First-principles data

* monoclinic hafnium(IV) oxide, substitutional fluorine on the oxygen site next to substitutional calcium on the hafnium site, charge 0, spin 1/2, on the O site with 3 Hf at a mean 2.08 Å, about C1 symmetry, nucleus: Hf with 7 O at 2.04 to 2.26 Å, 4.01 Å from the atom with the most spin: DD-PBE0 on HSE06 geometries (remark: this charge is never the stable one) Voronoi spin population of the atom 0.006 electrons
* bixbyite In2O3 (Ia-3), Mg on In's site next to Si on In's site, charge 0, C1 symmetry, local vibrational mode: the 3rd highest of 6 found about its light atoms: r2SCAN (remark: its lab check passed, but had no case like this; the structure may be metastable in r2SCAN; further local modes may be missing) harmonic vibrational frequency 745 cm-1, harmonic frequency with the defect's ²⁸Si replaced by ³⁰Si 737 cm-1, harmonic frequency ω with an O atom 1.69 Å away from the defect's Si labeled as ¹⁸O instead of ¹⁶O 724 cm-1
* near-interface N dangling bond back-bonded to two Si for Si3N4 on polar Al0.25Ga0.75N faces, 5.3 Å into the amorphous Si3N4 from interface 1, the metal face, (0001), of Al0.25Ga0.75N against Si3N4: HISS (remark: one site in one model; the same calculation in HSE06 missed its lab check) thermodynamic charge transition level ε(+1/0) referenced to the Al0.25Ga0.75N valence band maximum 2.37 eV, thermodynamic charge transition level ε(0/-1) referenced to the Al0.25Ga0.75N valence band maximum 2.55 eV
* diffusion of the pair of substitutional Cl and a vacancy on Si sites along the Σ11 (113)[1-10] symmetric tilt grain boundary in fluorite CoSi2: PBEsol (remark: not checked against measurements; a lower path may exist) ΔE_m ([1-10]) 2.14 eV, ΔE_m ([33-2]) 2.31 eV, migration barrier along the easiest direction, referenced to bulk 0.41 eV, migration barrier in the easiest direction minus the bulk's, plus the segregation energy -1.80 eV
* substitutional N on an O site near the amorphous Al2O3/amorphous InGa3Zn2O8 interface, 0.2 Å into the amorphous InGa3Zn2O8 from interface 1: HSE06 (remark: one site in one model; a metastable level; the glass itself may hold the carrier; this method missed its lab check) (+1/0) charge transition level above the VBM of amorphous InGa3Zn2O8 2.17 eV
* Ce dopant on the Zr site at the 180° (010) domain wall in orthorhombic Pca2_1 ZrO2, with the tetragonal pattern reversed and the polar layers in register, which is locally Pbca, charge 0, defect at (0, 0, 0) of the non-polar parent's cell, one defect per 54 Å² of wall: LDA on r²SCAN+rVV10 geometries (remark: not checked against measurements) binding energy of the defect to the domain wall, positive for attraction 0.012 eV, absolute energy difference between the two domains 0.000 eV
* Si at a Σ = 7 (321)[-111] symmetric tilt boundary in BCC W, one solute atom per 0.94 nm²: r2SCAN (remark: only its sign was checked against measurements) Δ(2γ_int) per solute atom in the Rice-Wang model, solute in the as-cleaved position (negative = embrittling) -0.21 eV, areal change in separation energy caused by the solute, with no solute rearrangement to other sites on the fracture surface -0.04 J/m²
* Ga-site-doped GaAs (F-43m) with 6.9×10²⁰ Zr atoms per cm³ (3.12% of that sublattice), periodic array of neutral dopants, at the undoped r2SCAN lattice, no spin-orbit coupling: LAK on r²SCAN geometries (remark: not checked against measurements) CBM-referenced L-valley energy of the dopant-free host 0.269 eV, change in L-valley energy upon doping, measured from the conduction band edge -0.002 eV
* diamond cubic Si (Fd-3m), Ni on Si's site, charge -1, 1 unpaired electron, no free-carrier scattering: HSE06 (partly with r²SCAN force constants) + T-matrix and Boltzmann transport (remark: the same calculation in r2SCAN missed its lab check on dopants that give free carriers; leaves out scattering by the defect's spin or reorientation; rough, as its electronic state depends on the k-points) phonon thermal conductivity at 300 K and a defect density of 1 × 10¹⁷ cm⁻³ 170 W m⁻¹ K⁻¹, phonon thermal conductivity at 300 K and a defect density of 1 × 10¹⁸ cm⁻³ 150 W m⁻¹ K⁻¹, lattice thermal conductivity at 300 K for a defect concentration of 1 × 10¹⁹ cm⁻³ 96.6 W m⁻¹ K⁻¹, phonon thermal conductivity at 300 K and a defect density of 1 × 10²⁰ cm⁻³ 35.2 W m⁻¹ K⁻¹
* oxidative attack of peracetic acid on the Ge–Si bond of Ge(OH)3–SiH3 (a cluster mimicking SiGe) in aqueous medium, 3 further explicit waters, etchant at 1 mol/L, multistep oxidation: PBE0-D3(BJ)/SMD//B3LYP-D4 (remark: this method missed its lab check; the change with temperature is unreliable; ωB97M-V's barriers for Ge and SiGe are far above those from measured etch rates) decadic logarithm of the Eyring–Polanyi rate per bond in s⁻¹ at 80 °C with etchant at 1 mol dm⁻³ 2.3
* clean GaN(11-20) surface, reaction PH3(g) → PH2* + H* (dissociative adsorption; PH2 goes to the Ga atom and H to the N atom) at two bonded surface atoms (bare Ga and bare N), 1.14 nm² cell: RPBE//r²SCAN+rVV10 (remark: r2SCAN+rVV10 missed its lab check on barriers) E_act (adsorbed reactants → TS) 1.07 eV, energy of the transition state with respect to the infinitely separated reactants 0.72 eV, reverse activation barrier E_a,r 1.70 eV
* amorphous indium gallium zinc oxide with an atomic ratio of In:Ga:Zn = 5:1:3, O atom (bonded to 3 In; 2.96 Å from the defect) at interstitial H (charge -1; as H on metal; nearest metals In at 1.8 Å, In at 1.9 Å, Zn at 2.8 Å, Ga at 2.9 Å and Zn at 3.2 Å): LAK on r²SCAN geometries (remark: such values missed their lab check; a learned potential made the glass; usually not the lowest form at this charge; the sign means little, as η is near 1) C_Q (e²qQ/h) of ¹⁷O 4.70 MHz
* gas-phase dissociation LaCl3(NHMe2) → LaCl2(NHMe2) + Cl: CCSD(T)//ωB97X-D3(BJ) (remark: not checked against measurements) bond dissociation energy at 0 K 5.63 eV
* adsorbed Pd monomer at a type-B step (triangular microfacet) on Cu(111): transition-state theory on RPBE with r²SCAN+rVV10's prefactor (remark: the same calculation in r2SCAN+rVV10 missed its lab check on barriers; the prefactor is assumed, and may be tenfold off) push-out rate per path for descending the step at 25 °C 1.7e+10 s⁻¹, push-out rate per path for descending the step at 100 °C 4.4e+10 s⁻¹
* orthorhombic molybdenum mononitride (Pnma), Mg dissolved, rich limits set by the pure elements or spontaneous vacancies, ignoring other compounds: RPBE on r²SCAN geometries (remark: not checked against measurements; the perfect host can distort, which makes this less sure; this route is in doubt) activation energy for interstitial diffusion at equilibrium under Mo-rich conditions, referenced to the most stable site 9.47 eV, activation energy for interstitial diffusion at equilibrium under N-rich conditions, referenced to the most stable site 9.91 eV
* orthorhombic Lu2Ni2In (Cmmm), with the a axis shorter than b: r²SCAN+SOC (remark: not checked against measurements) S_F, summed over both spins 22.7 Å⁻², mean Fermi velocity v_F 6.00 ×10⁵ m/s, density of states at the Fermi level 0.484 states/(eV atom)